Computed values

[PBEsol ΔSCF on r2SCAN+rVV10 geometries] bare Cu(110), surface Cu atom (bonded to 7 Cu, and to C of the adsorbate; 0.1 Å above the adsorbate-free surface's top heavy atom; Cu-Cu 2.48 to 2.53 Å, Cu-adsorbate C 1.82 Å) beside the adsorbed product of the step CoCp(CO)2 → Co(C5H5)(CO)* + CO*, coverage 0.93 per nm² (remark: its lab check passed, but had no case like this; the product may have lower forms): core-level Cu 2p3/2 binding energy (from the Fermi level, calibrated to one measured line) = 933.34 eV, core-level Cu 2p3/2 binding-energy shift (relative to the substrate's own line) = 0.53 eV